Calculated properties

compound	space group	system	theory	remark	result
HfTiIr2Co2Zn2	P-4m2	Ta substituting for Ti, 1 in 4	HISS	-	density of states within about 0.4 eV of the Fermi level 0.309 states/eV per atom
Al3Pt2Sr2	C2/m, No. 12	-	DFT-PBEsol	-	density of states within about 0.4 eV of the Fermi level 0.433 states/eV per atom; shear modulus (Hill average) 40.38 GPa; Young's modulus (Hill average) 102.6 GPa; Poisson's ratio (Hill average) 0.270; longitudinal speed of sound in a polycrystal 4.261 km/s; transverse speed of sound in a polycrystal 2.391 km/s
Ge3Si5Ti3Zr	P2, No. 3	-	hybrid DFT (HSE06)	-	density of states within about 0.4 eV of the Fermi level 0.288 states/eV per atom
Ga4NP2Sb	Pmm2, No. 25	selenium-on-antimony substitution, substitution level 1/4	SOGGA11	-	density of states within about 0.4 eV of the Fermi level 0.163 states/eV per atom
rock-salt ScSe	Fm-3m	Co substituting for Sc, 1 in 16	hybrid DFT (HSE06)	-	density of states within about 0.4 eV of the Fermi level 0.428 states/eV per atom
RuSn3Y	I4mm, No. 107	tantalum-on-yttrium substitution, substitution level 1/5	DFT (r2SCAN)	-	density of states within about 0.4 eV of the Fermi level 0.445 states/eV per atom
Nb10Ga3Sn3	P1	neutral H interstitial, 32-atom cell	optB88-vdW	-	density of states within about 0.4 eV of the Fermi level 0.623 states/eV per atom
AuBaSn3	I4mm, No. 107	palladium-on-gold substitution, substitution level 1/5	hybrid DFT (HSE06)	-	density of states within about 0.4 eV of the Fermi level 0.257 states/eV per atom
Fe2GePY	I4mm, No. 107	neutral germanium on the phosphorus site, supercell of 25 atoms	LAK	doubtful: the average over energy may be far from the value at the Fermi level itself, and can even change the other way	density of states within about 0.4 eV of the Fermi level 0.646 states/eV per atom
Fe6Ga6Hf	Immm, No. 71	neutral hafnium on the gallium site (site 1 of 3), supercell of 26 atoms	DFT (r2SCAN)	-	density of states within about 0.4 eV of the Fermi level 0.486 states/eV per atom; spin polarisation near the Fermi level 0.19 %; net spin moment of the cell 27.37 μB; largest spin moment on one atom 2.626 μB
Au4Cu	I4/mmm, No. 139	palladium-on-gold substitution (next to 8 Au and 4 Cu), substitution level 1/20	DFT (LDA)	doubtful: the k-mesh, or the interpolation on it, may be too coarse	density of states within about 0.4 eV of the Fermi level 0.262 states/eV per atom
Ag3Au5Sn	Imm2, No. 44	-	DFT-PBEsol	-	density of states within about 0.4 eV of the Fermi level 0.287 states/eV per atom; energy of mixing from Ag8Sn and Au8Sn in the I4/mmm structure -45.12 meV/atom